Simulation summary

[DFT (LDA)] Cu2Ag2Rh3Co (P1, #1) (remark: doubtful: it includes the strain energy of another functional's geometry): ΔH_mix relative to Co2AgCu (Cm) and Rh2AgCu (Cm) = -0.859 meV/atom
[DFT-PBE] Fe3Mn3Ge2 (Amm2, #38), Co_Mn defect (site 1 of 2), 8.33% Co: unit cell dimension a = 4.163 Å, b-axis length = 5.152 Å, lattice parameter c = 8.929 Å, average distance from the impurity site to the 12 nearest atoms = 2.560 Å, atomic volume change ΔΩ/Ω_0 = 0.046 %